DFT results

formula; symmetry; case; theory; calculated electronic band gap [eV]
CdAl4Sb4Se; R3m; -; HSEsol; 1.41
Al2GaPAs2; Imm2; [100], [001] shear strain component = +6.75%; HSE06+D3(BJ); 1.69
Na2ScBiSe2S2; P2/m; -; CAM-B3LYP; 4.95
Fe2Co3Al; C2/m; -; PBEsol; 0.00
Hf3TiTa4Si4; Amm2; -1% [010] uniaxial strain; BEEF-vdW; 0.00
MoNi7; P-6m2; -; HSE12s; 0.00
Hf4ZrSnN8; Amm2; +1.2% [010] uniaxial strain; HSE06; 1.03
Fe8Pt6CoPd; P-1; at 15 GPa; r2SCAN; 0.00
okayamalite (Ca2B2SiO7); -; -; DD-r2SCANH; 9.45
CuNCO; P2_1/m; -; evGW@r2SCAN; 5.54
Mg2Hg3Te5; I-4m2; -0.8% biaxial strain in the (001) plane; r2SCAN; 0.66
Ge2STe3; P-3m1; -; HSE06; 0.00